[PET-OMat-S (machine-learned potential)] B19 IrMo, (110) surface plane, 7.1 Å film: surface formation energy = 2.93 J/m²
[LDA] SnGe10Si (Pm), neutral missing Ge atom (site 7 of 10), 24-atom cell: average outward relaxation of the first-neighbor shell around the defect = -0.509 angstrom, largest displacement magnitude among host-lattice atoms = 1.686 angstrom
[PBEsol] calcite-type CrBO3, Sn atom occupying a Cr lattice site, 1 in 8: cell length a = 4.612 angstrom, c = 14.40 angstrom, ⟨d⟩ from the doped site to its 6 NNs = 2.067 angstrom, relative change in volume per atom = 3.632 %
[PBEsol] PdAu (R-3m), neutral Pd vacancy, under +1% of biaxial strain in the (0001) plane ({111} on the underlying cubic axes), 32-atom cell: average outward relaxation of the first-neighbor shell around the defect = -0.026 angstrom, largest displacement magnitude among host-lattice atoms = 0.051 angstrom
[PBE] TiZrPb2O6 (I4/m) (remark: doubtful): me* = 0.84 m0
[PBE] θ-TaN, (11-20) surface plane, 5.9 Å film: average DOS within approximately ±0.2 eV of the Fermi level = 0.595 states/eV per atom
[PBEsol] PtIrSi2 (P2_1/m), (010) surface plane, 7.1 Å film: work function Φ = 4.95 eV
[PBEsol] Au (Im-3m), (110) surface plane, 6.9 Å film: surface formation energy = 1.09 J/m²; vs experiment: Au (Fm-3m): mean surface energy = 1.37 J/m²
[MACE-MPA-0 (machine-learned potential)] Ru3Ni (Cmc21): formation enthalpy = 0.08 eV/atom
[PET-MAD-S 1.6 (machine-learned potential)] VNbP2 (Imm2): isotropic shear modulus μ (Hill approximation) = 112.5 GPa, E_Hill = 277.5 GPa, Hill-averaged Poisson ratio = 0.233, longitudinal sound velocity vl (polycrystalline) = 7.447 km s⁻¹, S-wave velocity of the polycrystalline material = 4.392 km s⁻¹, Debye temperature derived from elastic moduli = 592.2 K
[r2SCAN] cubic ZrP, neutral missing Zr atom, 32-atom cell: average outward relaxation of the first-neighbor shell around the defect = -0.051 angstrom, largest displacement magnitude among host-lattice atoms = 0.051 angstrom
[PBE] MgCaTe4 (P2_1/c) (remark: doubtful: it includes the strain energy of another functional's geometry): formation enthalpy = -0.79 eV/atom
[r2SCAN] filled skutterudite Fe4LaP12, neutral P on the Fe site, 34-atom cell (remark: doubtful: the average over energy may be far from the value at the Fermi level itself, and can even change the other way): average DOS within approximately ±0.4 eV of the Fermi level = 0.132 states/eV per atom
[optB88-vdW] Hf3VSe8 (C2/m), sheet, 1 layer (remark: doubtful): average DOS within approximately ±0.2 eV of the Fermi level = 0.513 states/eV per atom
[PBEsol] Sc4YLa3O12 (Pm): mixing energy relative to LaScO3 and YScO3 in the Pnma structure = 7.536 meV/atom
[LDA] Hg4SeS3 (P-43m): average volume per atom = 25.6 Å^3/atom
[revPBE] VWNb2O8 (Cmm2), (010) surface plane, 10.2 Å film (remark: not the ground state; doubtful: it includes the strain energy of another functional's geometry): surface formation energy = 0.81 J/m²
[PET-OMat-S (machine-learned potential)] InTi (P-6m2), (11-20) surface plane, 7.7 Å film: surface formation energy = 0.96 J/m²
[PBEsol] Bi2MnTe4 (R-3m), 2D sheet, 2 layers: maximum atom-resolved spin moment = 4.285 μ_B
[PBE] Ge4S2SeTe (Cm) (remark: doubtful: it includes the strain energy of another functional's geometry): formation enthalpy = -0.18 eV/atom
[LAK] Nb3Ta2ZrN6 (Amm2): average DOS within approximately ±0.4 eV of the Fermi level = 0.280 states/eV per atom
[PET-MAD-S 1.6 (machine-learned potential)] BaRbI3 (Pnma): average volume per atom = 47.2 Å^3/atom
[HSE06@PBE] GeSi2N4 (Pm): calculated electronic band gap = 5.21 eV
[PBEsol] In5P4Sb (I-4m2), (100) surface, 8.5 Å film: VBM depth below vacuum = 4.72 eV
[HSE06@PBE] CuPt-ordered AlGaAs2: calculated electronic band gap = 1.61 eV
[PBE] TiMoGe2Si2 (C2), (100) surface, 8.4 Å film: work function Φ = 4.35 eV
[PBE] GeSiO4 (C2), neutral missing Si atom, 36-atom cell, from the pure elements (remark: doubtful: it includes the strain energy of another functional's geometry): defect formation energy = 13.42 eV
[r2SCAN] Hf2GeSiO8 (I-4m2), Ta substituting for Ge, 1 in 4: calculated max. energy gap near EF = 4.386 eV, calculated energy gap between occupied and unoccupied states = 0.262 eV
[LDA] Cu2HgSiSe4 (I-4), Ga substituting for Si, 1 in 4: substitution energy E_sub = -0.41 eV
[LDA] Ag3As (P6_3cm), neutral missing As atom, 24-atom cell: average DOS within approximately ±0.4 eV of the Fermi level = 0.263 states/eV per atom
[PBE] gamma-MoC (P-6m2), (11-20) surface, 10.1 Å film: work function Φ = 4.21 eV; vs experiment: MoC (phase not stated): work function = 3.8 eV
[PBEsol] Al2InScO6 (R3), neutral missing In atom, 40-atom cell: average outward relaxation of the first-neighbor shell around the defect = 0.141 angstrom, largest displacement magnitude among host-lattice atoms = 0.431 angstrom